## TaPtSe<sub>4</sub> (P2/m, monoclinic)
vdW-DF results
cell volume per atom: 25.5 A^3/atom

## potassium calcium triiodide (P4/mbm, tetragonal)
PET-OMat-S (machine-learned potential) results
cell volume per atom: 44.8 A^3/atom